Simulation summary

BaLaGe [Cmcm]
functional: DFT (r2SCAN)
computed band gap: 0.0 eV

CsRbAgBi [P21/m]
functional: hybrid DFT (HSE06)
computed minimum vertical gap between the valence and conduction bands: 1.44 eV
bandgap calculated with spin–orbit coupling (SOC): 1.12 eV
computed min. direct gap (incl. SOC): 1.33 eV

C4H4N8 [P21/c]
functional: r2SCAN+rVV10
computed band gap: 2.8 eV

Li4Cu3AcF12 [Im-3]
functional: r2SCAN+U
interband imaginary permittivity ε″ at 0.5 eV: 0.00
interband imaginary permittivity ε″ at 0.75 eV: 0.00
interband imaginary permittivity ε″ at 1 eV: 0.00
interband imaginary permittivity ε″ at 1.25 eV: 0.00
interband imaginary permittivity ε″ at 1.5 eV: 0.00
interband imaginary permittivity ε″ at 2 eV: 0.00

La2Al2Ge3 [C2/m]
functional: DFT (r2SCAN)
number of 4s electrons per germanium atom in filled states: 1.3
mean energy of the filled germanium 4s states measured from the Fermi level: -8.82 eV
number of 4p electrons per germanium atom in filled states: 3.0
mean energy of the filled germanium 4p states measured from the Fermi level: -2.86 eV

CoW3(PO4)6 [R3]
functional: r2SCAN+U
ΔE_f: -2.3 eV/atom

KMnPuBr6 [P-31c]
functional: r2SCAN+U
ΔE_f: -1.8 eV/atom

LiAcOI2 [P4/nmm]
functional: r2SCAN+rVV10
m_h* (ab plane): 0.92 m_e